Computed values

Within DFT (r2SCAN), hexagonal AsNV$_{2}$ in P6$_{3}$/mmc, No. 194 is found to have a formation enthalpy of -0.86 eV per atom.
Within DFT (r2SCAN), RbIn(CO3)2 in R-3 is found to have a formation enthalpy of -1.73 eV per atom.